## pristine platinum (111) substrate, surface Pt atom (bonded to 9 Pt, and to W of the adsorbate; 0.3 Å above the adsorbate-free surface's top heavy atom) beside the adsorbed product of the step WF6 → WF5* + F*, adsorbed at a surface density of 0.94 × 10¹⁴ per cm²
PBEsol ΔSCF on r2SCAN+rVV10 geometries results
remark: its lab check passed, but had no case like this; the program warned about the relaxation's electronic state; the product may have lower forms
Pt 4f7/2 BE (vs. EF, one-point calibration to experiment): 71.68 eV
ΔEB(Pt 4f7/2) relative to the substrate line: 0.62 eV

## amorphous Al2O3 with 7.2 F per nm², Pt atom (bonded to 8 C) of intact adsorbed Pt(MeCp)Me3, coverage 0.90 per nm²
r2SCAN ΔSCF on r2SCAN+rVV10 geometries results
remark: its lab check passed, but had no case like this; one small patch, and a learned potential made the glass; the surface is metastable, as it has a lower form; its calibration, in a metal, may not carry over; less sure for a transition metal in a compound
binding energy Eb of the platinum 4f7/2 level with respect to the vacuum level of the surface without adsorbates (calibrated to one measured line): 79.82 eV

## clean (110) surface of NiAl, Pt atom (in a molecule with no bond to the surface; bonded to 8 C) of intact adsorbed Pt(MeCp)Me3, adsorbed at a surface density of 1.08 × 10¹⁴ per cm²
PBEsol ΔSCF on r2SCAN+rVV10 geometries results
remark: its lab check passed, but had no case like this; its calibration, in a metal, may not carry over; a charge-transfer final state, so the main line may lie higher; less sure for a transition metal in a compound
Pt 4f7/2 BE (vs. EF, one-point calibration to experiment): 73.18 eV

## pristine tantalum (110) substrate, Pt atom (in C8H13Pt; bonded to 3 C, and to 4 Ta of the surface) of reacted Pt(MeCp)Me3 (split into C8H13Pt (on Ta) and CH3 (on Ta)), adsorbed at a surface density of 0.81 × 10¹⁴ per cm²
PBEsol ΔSCF on r2SCAN+rVV10 geometries results
remark: its lab check passed, but had no case like this; its calibration, in a metal, may not carry over; other products may be lower; less sure for a transition metal in a compound
Pt 4f7/2 BE (vs. EF, one-point calibration to experiment): 72.23 eV